Hf2ZrNi (P4/mmm) by DFT (r2SCAN) (remark: doubtful) → electron-phonon coupling constant λ 0.686